At the r2SCAN molecular dynamics level, a recoiling N atom in BN (hexagonal BN structure, bonded to 3 B, 192-atom cell at 0 K, at r2SCAN+rVV10's lattice, kicked along [1 -0.55 -0.45 -0.43], 45° from pointing at a bonded neighbour, on a line that passes 0.6 Å from the N atom 5.0 Å ahead) (remark: not checked against measurements; from the kinematics of one head-on collision with a free atom) shows a minimum xenon ion kinetic energy to reach the recoil threshold for any stable defect of 68.0 eV and a threshold electron energy for any lasting knock-on damage of 134 keV.
At the r2SCAN molecular dynamics level, a knocked-on antimony atom in cubic GaSb (space group F-43m) (bonded to 4 Ga, 144-atom cell at 0 K, kicked about 3° off [110], 33° from pointing at a bonded neighbour, on a line that passes 0.2 Å from the Sb atom 4.3 Å ahead) (remark: not checked against measurements; from the kinematics of one head-on collision with a free atom) shows a minimum xenon ion kinetic energy to reach the recoil threshold for any stable defect of 15.0 eV and a threshold electron energy for any lasting knock-on damage of 543 keV.